Task: estimate the LC-ωPBE-D3(BJ)/SMD//B3LYP-D4 with no outer waters result for the aqueous conversion of [La(OH)2(H2O)5]⁺ (distorted pentagonal bipyramidal, singlet) to [La(OH)2(H2O)4]⁺ (octahedral, singlet) (balanced by liquid water) (remark: not checked against measurements).
Answer: standard Gibbs energy change at 25 °C -9.2 kJ/mol

Q: What does HSE06 on r2SCAN geometries give for an O atom (bonded to 1 In and 2 Ga; 3.68 Å from the defect) at interstitial H (charge +1; as a hydroxyl; nearest metals Zn at 2.4 Å, Ga at 2.5 Å, Zn at 2.7 Å, Zn at 3.3 Å and Zn at 3.3 Å) in a-InGaZnO₄ (low density, 4.75 g/cc) (remark: such values missed their lab check; a learned potential made the glass; includes a lasting rearrangement of the glass)?
A: The quadrupole coupling C_Q of ¹⁷O is 6.32 MHz.

Task: estimate the scalar-relativistic r2SCAN result for the Pd–Ba pair (neutral atoms, isolated) (lowest electronic state found, the interaction energy over the bare nuclei's repulsion) (remark: not checked against measurements).
Answer: screening function (0.8 Å apart) 0.0150, screening function (0.9 Å apart) 0.0106, screening function (1 Å apart) 0.00731, screening function (1.1 Å apart) 0.00497, screening function (1.2 Å apart) 0.00337 and screening function (1.3 Å apart) 0.00226

Q: What does CCSD(T)//ωB97X-D3(BJ) give for the vapor-phase conversion of RhCl(CO) into RhH(CH₃)Cl(CO) via CH₄ oxidative addition (remark: the same calculation in ωB97M-V missed its lab check on activation energies; its basis overbinds saddles with such heavy atoms, so the barrier is probably too low)?
A: The activation enthalpy at 298 K (from separated reactants, triplet path) is 106.9 kJ/mol.

Task: estimate the rev-vdW-DF2 result for Ti on Se's site in free-standing monolayer 2H-MoSe2 (remark: such values missed their lab check).
Answer: transition level above valence band (+1/0) -0.01 eV, transition level below conduction band (+1/0) 1.50 eV and transition level relative to the vacuum level (+1/0) -5.54 eV

Task: estimate the r2SCAN result for an O atom (neighbours Zn at 1.97 Å (which has 4 O), In at 2.11 Å (4 O), In at 2.17 Å (6 O); 2.33 Å from the defect) at an O vacancy (charge +2; the missing O was bonded to 3 In and 1 Zn; nearest metals In at 2.1 Å, In at 2.2 Å, Zn at 2.3 Å, In at 2.7 Å and Zn at 3.2 Å) in amorphous In-Zn-O with In:Zn = 2:1 (remark: such values missed their lab check; a learned potential made the glass; includes a lasting rearrangement of the glass).
Answer: quadrupole coupling C_Q of ¹⁷O 4.96 MHz and field-gradient asymmetry η 0.37

Q: What does TASK give for WRh₃ (space group P6₃/mmc, #194) (remark: not checked against measurements)?
A: The Fermi surface area summed over both spins is 30.0 Å⁻², the mean Fermi velocity is 4.53 ×10⁵ m/s and the density of states at the Fermi level is 0.742 states/(eV atom).

Task: estimate the RPBE result for Pd grown pseudomorphically on Ta(100) (remark: the same calculation in r2SCAN+rVV10 missed its lab check on wetting; this method wrongly makes the bulk metal magnetic).
Answer: energy per atom to add monolayer 1 from the unstrained bulk metal (negative if it wets) -1.47 eV, energy per atom to add monolayer 2 from the unstrained bulk metal -0.30 eV, energy per atom to add monolayer 3 from the unstrained bulk metal 0.17 eV and change in surface energy from the first monolayer, against the bulk metal -2.11 J/m²

Q: What does rev-vdW-DF2 give for the reaction Rh(acac)(CO)2(g) + 27/2 O3(g) → Rh(s) + 7 CO2(g) + 27/2 O2(g) + 7/2 H2O(g) (acac: acetylacetonate) (remark: this method missed its lab check, putting depositions too far uphill)?
A: The electronic reaction energy is -46.31 eV, the reaction free energy with each gas at 1 bar (200 °C) is -52.42 eV, the reaction free energy with each gas at 1 bar (300 °C) is -53.73 eV and the reaction free energy with each gas at 1 bar (400 °C) is -55.01 eV.

Task: estimate the r2SCAN+rVV10 result for the reaction SnH3* → SnH* + H2(g) (elimination from an adsorbed fragment; the group's H leaves with one of its own H atoms) at the two atoms of one dimer (Ge-SnH3 and Ge-H) on otherwise H-covered Si(001)-2×1 (2.36 nm² cell) (remark: not checked against measurements; the surface rearranged as it relaxed).
Answer: reaction energy (to the separated products) 0.72 eV, reaction energy (to the adsorbed products, before desorption) 0.59 eV and desorption energy of the gaseous product 0.12 eV

Q: What does ωB97X-D3(BJ) give for gaseous MnCl⁺ (sextet, cation of: manganese monochloride)?
A: The Mn-Cl distance is 2.098 Å.

Task: estimate the PBE0-D3(BJ) result for the gas-phase reaction PCl3 → PCl2 + Cl.
Answer: P-Cl distance to the leaving ligand in the reactant 2.048 Å, total Wiberg-Mayer bond order to the leaving ligand 0.94, relaxed force constant of the bond that breaks 245 N/m, Bader charge on the leaving ligand in the reactant -0.55 e and electronic dissociation energy to unrelaxed fragments 323 kJ/mol

Task: estimate the harmonic transition-state theory on RPBE//rev-vdW-DF2 result for *COOH → *COH + *O over Ru(10-15).
Answer: log10 of the forward rate constant in s⁻¹ (200 °C) -1.7, log10 of the forward rate constant in s⁻¹ (300 °C) 0.8, log10 of the forward rate constant in s⁻¹ (400 °C) 2.5 and log10 of the backward rate constant in s⁻¹ (300 °C, per site at unit coverages) -2.1

Task: estimate the r2SCAN+rVV10 result for single hafnium adatom on suspended monolayer MoS₂ (1H polytype) without defects (remark: this method missed its lab check; a lower state that displaces an atom of the sheet isn't counted).
Answer: binding energy (at its deepest site, against the free atom, positive if bound) 2.94 eV and energy relative to bulk Hf (at its deepest site) 3.75 eV

Task: estimate the ωB97X-D3(BJ) result for gaseous TeOCl2⁺ (doublet, cation of: dichlorooxotellurium).
Answer: harmonic wavenumber (mode 1 of 6 in ascending order) 138 cm-1, harmonic wavenumber (mode 2 of 6 in ascending order) 150 cm-1, harmonic wavenumber (mode 3 of 6 in ascending order) 189 cm-1, harmonic wavenumber (mode 4 of 6 in ascending order) 442 cm-1, harmonic wavenumber (mode 5 of 6 in ascending order) 449 cm-1 and harmonic wavenumber (mode 6 of 6 in ascending order) 659 cm-1

Task: estimate the r2SCAN with semicore states result for an O atom (bonded to 2 In and 2 Zn at 2.01 to 2.12 Å) in non-crystalline In–Ga–Zn oxide with [In]:[Ga]:[Zn] = 5:1:6 (defect-free, quenched sample 4) (remark: such values missed their lab check; a learned potential made the glass; the sign means little, as η is near 1).
Answer: quadrupole coupling C_Q of ¹⁷O 1.18 MHz

Task: estimate the r2SCAN result for Ti₃SiC₂ MAX phase (remark: not checked against measurements).
Answer: share of the projected density of states at the Fermi level (Ti s orbitals) 1 %, share of the projected density of states at the Fermi level (Ti p orbitals) 3 %, share of the projected density of states at the Fermi level (Ti d orbitals) 84 %, share of the projected density of states at the Fermi level (Si s orbitals) 1 %, share of the projected density of states at the Fermi level (Si p orbitals) 6 % and share of the projected density of states at the Fermi level (Si d orbitals) 1 %

Task: estimate the ωB97X-D3(BJ) result for the gas-phase addition Nb((CH3)3CN)(N(CH3)2)3 + H2 → NbH((CH3)3CNH)(N(CH3)2)3.
Answer: H-H distance (broken bond, in the product) 3.07 Å, H-H Mayer bond order (broken bond, in the product) 0.00, Nb-H distance (new bond in the product) 1.74 Å, Nb-H Mayer bond order (new bond in the product) 0.94, H-N distance (new bond in the product) 1.02 Å and H-N Mayer bond order (new bond in the product) 0.93

Q: What does PBEsol on r2SCAN geometries give for Li on Zn's site at the intrinsic stacking fault on (111) in ZnTe (space group F-43m) (charge -1) (remark: not checked against measurements)?
A: The segregation energy (on the site nearest the fault plane, negative if bound, from the side of the polar fault on which the guest's energy is lower) is 0.000 eV.

Q: What does r2SCAN + SOC + Boltzmann transport give for L21 Rh₂CuSn (remark: the same calculation in r2SCAN missed its lab check)?
A: The electron mean free path at 295 K, as ρλ over the phonon-limited resistivity is 28.1 nm and the current-weighted electron mean free path at 295 K is 33.5 nm.

Task: estimate the r2SCAN result for the bcc W(110)/C40 NbSi₂(0001) interface (listed from the bottom up, matched at 11:4 surface cells, strained by up to 2.1%, each crystal's close-packed rows turned from the last one's by 11°) (remark: an idealized interface).
Answer: interlayer spacing (between the lower W and the upper NbSi2) 2.30 Å, shortest W-Si distance (between the lower W and the upper NbSi2) 2.48 Å and shortest W-Nb distance (between the lower W and the upper NbSi2) 2.66 Å

Q: What does HSE06 ΔSCF on r2SCAN geometries give for a Sn substitutional on Si neighboring the O vacancy in alpha-quartz SiO₂ (space group P3₂21, #154) (charge 0, atom: Si with 3 O at 1.60 to 1.61 Å and 1 Sn at 2.59 Å, 1.6 Å from the defect) (remark: such values missed their lab check; the frozen core may make Si's shifts 10 to 20% too large)?
A: The core-level Si 2p binding-energy shift (relative to the perfect crystal) is -0.05 eV.

Q: What does transition-state theory on HSE06-D3(BJ)//r2SCAN+rVV10 give for the reaction O-H* + HfCp(OMe)3 → O-Hf(OMe)3* + CpH (HfCp(OMe)3 = (cyclopentadienyl)trimethoxohafnium) on monoclinic ZrO₂(-111), hydroxylated (4.5 bridging OH per nm²) (1.33 nm² cell, gas at 10 Pa) (remark: r2SCAN+rVV10 missed its lab check on sticking probabilities; includes a rearrangement of the surface)?
A: The log10 of the net rate per site in s⁻¹, ignoring competing reactions (150 °C) is 4.1, the log10 of the net rate per site in s⁻¹, ignoring competing reactions (250 °C) is 4.1, the log10 of the net rate per site in s⁻¹, ignoring competing reactions (350 °C) is 4.1 and the log10 of the net rate per site in s⁻¹, ignoring competing reactions (450 °C) is 4.0.

Q: What does r2SCAN give for wz-AlN with In on 8.33% of all cation sites, ordered into alternate cation layers along c (stress-free, Al44In4N48 cell, lowest unconstrained path found for polarization reversal in 48 formula units) (remark: not checked against measurements)?
A: The switching barrier is 91.1 meV per formula unit.

Q: What does a collision-limit estimate on ωB97M-V//PBE0-D3(BJ) give for the gas-phase reaction [In(SH)3]2 → 2 In(SH)3 (remark: not checked against measurements)?
A: The log10 of an upper bound on the high-pressure rate constant in s⁻¹ (200 °C) is 5.6, the log10 of an upper bound on the high-pressure rate constant in s⁻¹ (300 °C) is 7.9 and the log10 of an upper bound on the high-pressure rate constant in s⁻¹ (400 °C) is 9.5.

Q: What does transition-state theory on optB88-vdW//r2SCAN+rVV10 give for butanethiol adsorbed on pristine Cu(110) (1.08 nm² cell) (remark: not checked against measurements)?
A: The Arrhenius activation energy of molecular desorption (250 °C) is 1.03 eV, the log10 of the rate constant of molecular desorption in s⁻¹ (150 °C) is 5.2, the log10 of the rate constant of molecular desorption in s⁻¹ (250 °C) is 7.5, the log10 of the rate constant of molecular desorption in s⁻¹ (350 °C) is 9.1 and the log10 of the rate constant of molecular desorption in s⁻¹ (450 °C) is 10.2.

Q: What does HSE06 on r2SCAN geometries give for an O atom (bonded to 3 In and 1 Zn; 3.29 Å from the defect) at an O vacancy (charge +2; the missing O was bonded to 3 In and 1 Zn; nearest metals In at 2.4 Å, In at 2.6 Å, Zn at 2.6 Å, In at 2.7 Å and In at 3.3 Å) in non-crystalline In–Ga–Zn oxide with [In]:[Ga]:[Zn] = 4:1:1 (remark: such values missed their lab check; a learned potential made the glass)?
A: The quadrupole coupling C_Q of ¹⁷O is 2.76 MHz.

Task: estimate the HSE06 result for polar orthorhombic (Pca21) HfO2 with Ti on 12.5% of the cation sites (stress-free, one quasi-random Hf28Ti4O64 cell).
Answer: mean static permittivity (at fixed strain) 28.0, static permittivity along the long axis a (at fixed strain) 22.0, static permittivity along b (at fixed strain) 30.6 and static permittivity along the polar axis c (at fixed strain) 31.4

Task: estimate the transition-state theory on ωB97M-V//r2SCAN+rVV10 with a CCSD(T) cluster correction result for the etch step (*Si)SiF3 + H2O(g) → *SiH + SiF3(OH)(g) (H2O breaking the last Si-Si back bond; once the site has reacted with 2 HF) on Si(100)-(2×1):H with one H on each dimer atom (1.18 nm² cell) (remark: r2SCAN+rVV10 missed its lab check on barriers).
Answer: log10 of the rate of crossing the barrier in s⁻¹ (from the gas at 1 Torr, per free site, 25 °C) -21.5, log10 of the rate of crossing the barrier in s⁻¹ (from the gas at 1 Torr, per free site, 250 °C) -11.3, log10 of the rate of crossing the barrier in s⁻¹ (from the gas at 1 Torr, per free site, 600 °C) -5.8, log10 of the rate constant of crossing the barrier in s⁻¹ (from the adsorbed state, 25 °C) -15.7 and log10 of the rate constant of crossing the barrier in s⁻¹ (from the adsorbed state, 250 °C) -4.1

Task: estimate the r2SCAN on HSE06 geometries result for C on N's site next to a vacancy of N in Si2N2O (space group Cmc21) (charge +3, spin 1/2, about C1 symmetry, nucleus: O with 2 Si at 1.61 to 1.64 Å, 2.76 Å from the atom with the most spin) (remark: in a test radical the isotropic part was over 25% off the all-electron value).
Answer: isotropic ¹⁷O hyperfine coupling a -18.9 MHz and axial ¹⁷O hyperfine coupling b (A∥ = a + 2b) -4.05 MHz

Q: What does r2SCAN+rVV10 give for Ba₂ZrO₄ (Ruddlesden-Popper) (stress-free, space group I4/mmm) (remark: not checked against measurements; functionals give different space groups)?
A: The effective coordination number of Zr is 6, the largest displacement of Zr from its ideal site is 0.00 Å and the largest displacement of O from its ideal site is 0.04 Å.

Task: estimate the HSE06 result for interstitial H near the interface of SiO2 on Si(110) (5.2 Å into the amorphous SiO2 from interface 2, bonded to 1 O at charge +1, bonded to 1 Si at charge -1) (remark: one site in one model; its depth differs with its charge).
Answer: net spin moment (charge state -1) 0.00 μB, length of the H atom's shortest bond, to Si (charge state -1) 1.53 Å and intrinsic atomic orbital (IAO) charge of the H atom (charge state -1) -0.28 e